Computed values

When Rb₃BAs₂ [C2/c, no. 15] is calculated with DFT (PBE), the theoretical density is 3.22 g/cc, the formation energy with respect to competing phases is -17 meV/atom and the cohesion energy is 2.76 eV/atom. In experiments on Rb3BAs2 (C2/c), the density is 3.334 g/cm³ (monoclinic, single crystal, X-ray density). We ran vdW-DF3-opt2 on P2Se2S [Cmc21] and found that its theoretical density is 3.41 g/cc. We ran r2SCAN meta-GGA on matlockite-type lead fluoroiodide and found that its theoretical density is 7.05 g/cc, its formation energy with respect to competing phases is -1 meV/atom and its cohesion energy is 3.32 eV/atom. When HfNb₃Co₈ [R3m, no. 160] is calculated with r2SCAN meta-GGA, the theoretical density is 9.78 g/cc, the formation energy with respect to competing phases is 42 meV/atom, the cohesion energy is 5.40 eV/atom and the total density of states (TDOS) at EF is 0.70 per eV per atom. We ran r²SCAN+rVV10 on Cs₃Cu₈Se₆ [C2/m, no. 12] and found that its theoretical density is 6.16 g/cc, its formation energy with respect to competing phases is 19 meV/atom, its cohesion energy is 3.61 eV/atom and its total density of states (TDOS) at EF is 0.31 per eV per atom. When RbGe₂Cl₅ [Ama2, no. 40] is calculated with r²SCAN+rVV10, the theoretical density is 2.94 g/cc, the formation energy with respect to competing phases is 51 meV/atom and the cohesion energy is 3.23 eV/atom. We ran r2SCAN meta-GGA on Eu₂H₂ICl [P4/nmm, no. 129] and found that its theoretical density is 5.85 g/cc, its formation energy with respect to competing phases is 28 meV/atom, its cohesion energy is 3.45 eV/atom and its total density of states (TDOS) at EF is 0.09 per eV per atom. We ran r2SCAN meta-GGA on YBeScO4 [Pnma] and found that its theoretical density is 4.08 g/cc, its formation energy with respect to competing phases is 65 meV/atom and its cohesion energy is 6.88 eV/atom. We ran r2SCAN meta-GGA on MnF2 [Fm-3m] and found that its theoretical density is 4.49 g/cc, its formation energy with respect to competing phases is 34 meV/atom and its cohesion energy is 4.52 eV/atom. In the lab, MnF2 (P42/mnm) shows a cohesive energy of 294.8 kcal/mol, or 4.261 eV per atom. In the lab, MnF2 (tetragonal, P42/mnm) shows a density of 3980 kg/m³ (298 K). We ran r²SCAN+rVV10 on Bi2WO6 [Aea2] and found that its theoretical density is 9.45 g/cc and its cohesion energy is 5.30 eV/atom. In experiments on Bi2WO6 (Pca21), the density is 9.5 g/cm³. We ran r²SCAN+rVV10 on iron oxychloride [Imma, no. 74] and found that its theoretical density is 3.78 g/cc and its cohesion energy is 4.40 eV/atom. In the lab, FeOCl (Pmmn) shows a density of 3.606 g/cm³ (single crystal, X-ray density). When Th3GeO8 [I-42m] is calculated with r2SCAN meta-GGA, the theoretical density is 8.75 g/cc and the cohesion energy is 7.23 eV/atom. We ran r2SCAN meta-GGA on MgBeSi [P4/nmm] and found that its theoretical density is 2.28 g/cc, its formation energy with respect to competing phases is 109 meV/atom, its cohesion energy is 3.39 eV/atom and its total density of states (TDOS) at EF is 0.18 per eV per atom. When MgWO4 [F-43m] is calculated with DFT (PBE), the theoretical density is 2.81 g/cc, the formation energy with respect to competing phases is -98 meV/atom and the cohesion energy is 6.17 eV/atom. As measured, MgWO4 (P2/c) has a density of 6.89 g/cm³. When lithium calcium phosphate [P31c, no. 159] is calculated with r2SCAN meta-GGA, the theoretical density is 2.91 g/cc, the formation energy with respect to competing phases is 4 meV/atom and the cohesion energy is 5.55 eV/atom. When Mg(IO3)(IO4) [Pmn21] is calculated with r2SCAN meta-GGA, the theoretical density is 4.41 g/cc, the formation energy with respect to competing phases is 163 meV/atom and the cohesion energy is 3.13 eV/atom. When MgMnVTe₃ [P-6m2, no. 187] is calculated with r²SCAN+rVV10, the theoretical density is 5.85 g/cc, the formation energy with respect to competing phases is 14 meV/atom and the cohesion energy is 3.68 eV/atom. When Co₂IrGa₂ [P4/mmm, no. 123] is calculated with DFT-LDA, the theoretical density is 12.58 g/cc and the total density of states (TDOS) at EF is 0.82 per eV per atom. When TiSi₅O₁₂ [I-4, no. 82] is calculated with r2SCAN meta-GGA, the theoretical density is 1.77 g/cc, the formation energy with respect to competing phases is 49 meV/atom and the cohesion energy is 6.47 eV/atom. When Li₂FeH₅ [Cmcm, no. 63] is calculated with DFT (PBE), the theoretical density is 2.34 g/cc, the formation energy with respect to competing phases is 59 meV/atom, the cohesion energy is 2.63 eV/atom and the total density of states (TDOS) at EF is 0.37 per eV per atom. When Li₂VO₃ [R-3c, no. 167] is calculated with r2SCAN meta-GGA, the theoretical density is 3.90 g/cc, the cohesion energy is 5.13 eV/atom and the total density of states (TDOS) at EF is 0.202 per eV per atom. When cesium hexafluorozirconate [Pnnm, no. 58] is calculated with r2SCAN meta-GGA, the theoretical density is 4.40 g/cc and the cohesion energy is 5.06 eV/atom. When Eu₂O(OH)Cl [C2/m, no. 12] is calculated with DFT (PBE), the theoretical density is 5.67 g/cc, the formation energy with respect to competing phases is 100 meV/atom, the cohesion energy is 4.59 eV/atom and the total density of states (TDOS) at EF is 0.13 per eV per atom. When Rb2Te2 [Immm] is calculated with r²SCAN+rVV10, the theoretical density is 3.88 g/cc, the formation energy with respect to competing phases is 79 meV/atom and the cohesion energy is 2.62 eV/atom. We ran r²SCAN+rVV10 on La₂(CN₂)NCl [Cmmm, no. 65] and found that its theoretical density is 4.84 g/cc, its formation energy with respect to competing phases is -95 meV/atom and its cohesion energy is 6.20 eV/atom. When K3LuCl6 [P21/c] is calculated with DFT (PBE), the theoretical density is 2.63 g/cc, the formation energy with respect to competing phases is -26 meV/atom and the cohesion energy is 3.70 eV/atom. We ran DFT (PBE) on NaVCl₃ [Pnnm, no. 58] and found that its theoretical density is 2.38 g/cc, its formation energy with respect to competing phases is 77 meV/atom and its cohesion energy is 3.55 eV/atom. When Ba₃Si₂B₆O₁₆ [P-1, no. 2] is calculated with r2SCAN meta-GGA, the theoretical density is 4.19 g/cc, the formation energy with respect to competing phases is 51 meV/atom and the cohesion energy is 6.55 eV/atom. We ran r2SCAN meta-GGA on Zr₂V₃Si₃B [Cmcm, no. 63] and found that its theoretical density is 5.63 g/cc, its cohesion energy is 5.79 eV/atom and its total density of states (TDOS) at EF is 0.26 per eV per atom. When TiFeAs [P4/nmm, no. 129] (nonmagnetic calculation) is calculated with r²SCAN+rVV10, the theoretical density is 7.26 g/cc, the cohesion energy is 4.86 eV/atom and the total density of states (TDOS) at EF is 0.92 per eV per atom. When AuTeBr₇ [P-1, no. 2] is calculated with r²SCAN+rVV10, the theoretical density is 4.97 g/cc and the cohesion energy is 2.14 eV/atom. When SiB2O5 [P-6] is calculated with r2SCAN meta-GGA, the theoretical density is 1.19 g/cc, the formation energy with respect to competing phases is 60 meV/atom and the cohesion energy is 6.57 eV/atom.